Calculated properties

An O atom (neighbours Ga at 1.84 Å (which has 4 O), Ga at 1.85 Å (4 O), In at 2.10 Å (6 O)) in In-Ga-O in the amorphous phase (In:Ga at. ratio 1:1) (defect-free, quenched sample 4, 1 eV broadening, energy scale calibrated to ZnO's measured peak) was studied in r²SCAN with half a core hole (remark: not checked against measurements; a learned potential made the glass), where its O K-edge σ<sub>abs</sub> at peak 1 of 4 equals 1.09 Mb, its O K-edge absorption cross section at the 2nd of 4 peaks equals 1.26 Mb, its O K-edge XANES peak cross-section (peak 3 of 4) equals 0.48 Mb and its σ<sub>peak</sub> (O K-edge, peak 4 of 4) equals 0.48 Mb.